{"formula": "RhRuZrMg", "sg": "P4mm", "xc": "r²SCAN", "formation energy from the elements [eV/atom]": -0.60}
{"formula": "TlPtHfLi", "sg": "F-43m", "xc": "GGA-PBEsol", "B0 [GPa]": 136}
{"formula": "Ni₅Si", "sg": "Cmmm", "xc": "HSE", "remark": "doubtful", "lowest zone-centre optic mode frequency (negative when imaginary) [cm^-1]": -446.0}
{"formula": "ordered Ba₀.₅Sr₁.₅Zn", "sg": "P4mm", "case": "-1% uniaxial strain along [001]", "xc": "SevenNet-0 (machine-learned potential)", "atomic volume [A^3/atom]": 39.8}
{"formula": "Sc3As2S", "sg": "P-3m1", "xc": "MACE-MPA-0 (machine-learned potential)", "B0 [GPa]": 84}
{"formula": "In₂CuLaSi", "sg": "Imm2", "xc": "r²SCAN", "formation energy from the elements [eV/atom]": -0.34}
{"formula": "CdMg₂O₃", "sg": "P4/nmm", "xc": "RPA@r2SCAN", "formation energy from the elements [eV/atom]": -2.38}
{"formula": "CrTa₅", "sg": "P-3m1", "xc": "GGA-PBEsol", "B0 [GPa]": 211}
{"formula": "GaIn₃AsSb₃", "sg": "Pm", "xc": "r²SCAN", "mean As-site bond distance (CN = 4) [angstrom]": 2.662}
{"formula": "Ga₃NAs₂", "sg": "P3m1", "case": "at 1.5 GPa", "xc": "GGA-PBEsol", "density of electronic states g(E) within roughly 0.2 eV on either side of the Fermi level [states/eV per atom]": 0.095, "Drude ħω_p (rms average over x, y and z) [eV]": 1.671, "ħω_p,ab [eV]": 1.852, "intraband plasma frequency ωp (E ∥ c) [eV]": 1.233, "bulk resistivity × MFP, directional mean [10⁻¹⁶ Ω m²]": 82.56, "basal-plane ρλ [10⁻¹⁶ Ω m²]": 68.98}
{"formula": "BaB2SnO6", "sg": "R-3", "case": "-1.5% biaxial strain in the (0001) plane", "xc": "r2SCAN+SOC", "calculated minimum direct energy gap [eV]": 4.971}
{"formula": "VNbSiGe", "sg": "Pmm2", "xc": "GGA-PBEsol", "Poisson's ratio from the Hill-averaged bulk and shear moduli": 0.349, "longitudinal sound speed in the polycrystalline material [km/s]": 6.042, "transverse sound velocity vt of the polycrystalline aggregate [km/s]": 2.907, "Debye characteristic temperature from elastic data [K]": 395.8}
{"formula": "CuW₇", "sg": "C2/m", "xc": "r²SCAN", "atomic volume [A^3/atom]": 15.5}
{"formula": "chalcopyrite Ga₀.₅Al₀.₅N", "case": "-2.25% biaxial strain in the (001) plane", "xc": "DD-r2SCANH", "calculated minimum direct energy gap [eV]": 5.014}
{"formula": "In3GaAlP5", "sg": "R3m", "xc": "GGA-PBEsol", "effective mass of electrons [m_e]": 0.10}
{"formula": "L1₂-ordered AgPt₃", "case": "+0.8% uniaxial strain along [001]", "xc": "EAM (force field)", "elastic strain energy [meV atom⁻¹]": 0.385, "uniaxial stress (+ tensile, − compressive) [GPa]": 1.019}
{"formula": "ordered Sc₀.₆₂₅Al₀.₃₇₅N", "sg": "R-3m", "xc": "HSE", "atomic volume [A^3/atom]": 10.1}
{"formula": "RbK2NaI4", "sg": "P2/m", "xc": "HSE12s", "calculated VBM–CBM gap [eV]": 4.65}
{"formula": "Zn₆Cu₂Ag₂LuLa", "sg": "Imm2", "case": "-1.6% biaxial strain in the (010) plane", "xc": "SOGGA11", "density of electronic states g(E) within roughly 0.4 eV on either side of the Fermi level [states/eV per atom]": 0.448}
{"formula": "MgHgZn2Te4", "sg": "I-42m", "xc": "r²SCAN", "remark": "without LO-TO splitting", "highest-frequency Γ mode without LO–TO splitting [cm^-1]": 269}
{"formula": "CdInScSe₃", "sg": "Cmcm", "xc": "r²SCAN", "remark": "doubtful: this method may have relaxed the cell to another structure than the given one", "effective mass of electrons [m_e]": 0.64}
{"formula": "ordered ZnS₀.₂₅Se₀.₇₅", "sg": "P-4m2", "xc": "GGA-PBEsol", "G_Hill [GPa]": 29.80, "Young's modulus (Voigt–Reuss–Hill average) [GPa]": 78.10, "second-order elastic constant C11 [GPa]": 117.2, "second-order elastic constant C12 [GPa]": 33.74, "second-order elastic constant C13 [GPa]": 55.96}
{"formula": "TiFe2Cr", "sg": "P4/mmm", "xc": "MACE-MPA-0 (machine-learned potential)", "B0 [GPa]": 144}
{"formula": "CuVN", "sg": "P4/nmm", "case": "at 12 GPa", "xc": "r²SCAN", "atomic volume [A^3/atom]": 9.6}